Calculated properties

Task: estimate the rev-vdW-DF2 result for CO2_ads on iridium (100).
Answer: shortest bond from adsorbate O to surface Ir 2.13 Å, shortest bond from adsorbate C to surface Ir 2.04 Å and longest O-C bond length within the adsorbate 1.37 Å